Formula & Space group & Case & Theory & Remark & Result & experimental value \\
\hline
aluminum nitride AlN & - & - & PW91 & - & calculated smallest direct gap 4.067 eV & band gap = 6.0 eV (direct) \\
rhombohedral In2Al3NSb4 & R3m & - & PET-MAD-S 1.6 (machine-learned potential) & - & formation energy -0.04 eV per atom & - \\
monoclinic intermetallic AgCuAl2 & P2/m & - & PBE & - & shortest distance from Cu to its first shell of neighbours 2.699 Å; longest distance from Cu to its first shell of neighbours 2.899 Å & - \\
monoclinic ordered Si0.5Ge0.5 & Cm & - & PBE & - & mean distance from the Ge site to its 4 nearest neighbours 2.449 Å & - \\
tetragonal intermetallic MgLa6Al & P4/mmm & - & PET-OMAD-S (machine-learned potential) & - & lowest optical phonon at the zone centre (negative if imaginary) 16.29 cm⁻¹ & - \\
rock salt EuO & - & +0.5% uniaxial strain along [111] & PBE & doubtful & density of states within about 0.2 eV of the Fermi level 0.721 states/eV per atom; spin polarisation near the Fermi level 83.70 % & - \\
trigonal ordered Ga0.5Al0.5N & P3m1 & - & HSE06@PBE & - & calculated band gap 3.85 eV & - \\
Ca2CoAg & P4/mmm & -2% biaxial strain in the (001) plane & PBEsol & - & magnetic moment 0.06 μB per atom & - \\
tetragonal strontium aluminum bismuth oxide Sr2AlBiO6 & P4/mmm & - & MACE-MPA-0 (machine-learned potential) & without LO-TO splitting & highest zone-center phonon 725 cm⁻¹ & - \\
tetragonal tin magnesium oxide SnMgO2 & P4mm & - & optB88-vdW & doubtful & hole mass (harmonic mean over directions) 1.742 m_e & - \\
orthorhombic Mn2OTe & Pmm2 & - & PET-OMat-S (machine-learned potential) & doubtful: it relaxed to a cell whose proportions differ from the given one's by over 8% & volume 21.1 Å³ per atom & - \\
hexagonal silver mercury nitride AgHgN & P-6m2 & - & PBEsol & - & density 9.690 g/cm³; mean distance to the nearest neighbour 2.143 Å; lattice constant a 3.911 Å; lattice constant c 4.173 Å; mean distance from the Hg site to its 3 nearest neighbours 2.258 Å & - \\
rhombohedral ordered Ge0.2Si0.8 & R-3m & - & GFN1-xTB (tight binding) & - & volume 22.3 Å³ per atom & - \\
tetragonal molybdenum niobium nitride MoNbN2 & P4/mmm & on the lattice of ZrNbN2 & PBEsol & - & magnetic moment 0.00 μB per atom & - \\
rhombohedral silver bismuth oxide AgBiO3 & R-3 & -2.4% biaxial strain in the (0001) plane & PET-OMAD-S (machine-learned potential) & - & energy relative to the unstrained cell 9.118 meV/atom; mean in-plane stress, positive in tension -4.185 GPa & - \\
trigonal Al3Sb2As & P3m1 & - & GW (G₀W₀@PBE) & - & calculated band gap 1.13 eV & - \\